Simulation summary

crystal	symmetry	system	theory	remark	substitution energy [eV]
In3ScY2Se6	#12	substitutional lead impurity at the indium site (site 2 of 2), substitution level 1/12	r2SCAN+rVV10	-	0.96
VNb2ZrN4	#25	substitutional titanium impurity at the niobium site (site 1 of 2), substitution level 1/8	DFT-HSE06	doubtful: it includes the strain energy of another functional's geometry	-0.90
NbRh5Si	P4/mmm	Au substituting for Rh (11-fold site), 1 in 20	MACE-MPA-0 (machine-learned potential)	-	0.80
Al3Ga4N3P4	#8	substitutional sulfur impurity at the nitrogen site (next to 4 Al), substitution level 1/9	DFT (LDA)	doubtful: it includes the strain energy of another functional's geometry	0.09
Co2AlSi2	P-3m1	Zn substituting for Co, 1 in 12	AM05	doubtful: it includes the strain energy of another functional's geometry	2.16
AlMoTiN	#186	substitutional vanadium impurity at the molybdenum site, substitution level 1/8	optB88-vdW	doubtful: it includes the strain energy of another functional's geometry	-1.14
Cd6SSe3Te2	Pm	Sb substituting for Te (site 1 of 2), 1 in 8	r2SCAN+D3(BJ)	doubtful: it includes the strain energy of another functional's geometry	1.73
Ni2HfSi2	#139	substitutional germanium impurity at the nickel site, substitution level 1/10	MACE-MPA-0 (machine-learned potential)	-	2.26
double perovskite La2MgGeO6	-	substitutional silver impurity at the magnesium site, substitution level 1/4	DFT-r2SCAN	-	7.49
Sc2RuAgC	P4/mmm	Si substituting for C, 1 in 6	DFT-r2SCAN	-	2.96
α-strontium cyanamide	#62	substitutional barium impurity at the strontium site, substitution level 1/8	r2SCAN+rVV10+SOC	doubtful: it includes the strain energy of another functional's geometry	0.27
C11b Cr2Al	I4/mmm	Nb substituting for Al, 1 in 9	OFR2	-	0.62
Sc6Y2O	#225	substitutional hafnium impurity at the yttrium site, substitution level 1/8	r2SCAN+D3(BJ)	-	-0.12
GaInCu2Te4	#121	substitutional zinc impurity at the gallium site, substitution level 1/4	SOGGA	doubtful: it includes the strain energy of another functional's geometry	0.08
indium antimonide (InSb)	-	substitutional sodium impurity at the indium site, substitution level 1/16	DFT-r2SCAN	doubtful	1.13
selenium monosulfide (SeS)	#19	substitutional bromine impurity at the sulfur site (site 2 of 2), substitution level 1/16	HSE06+D3(BJ)	doubtful: it includes the strain energy of another functional's geometry	0.64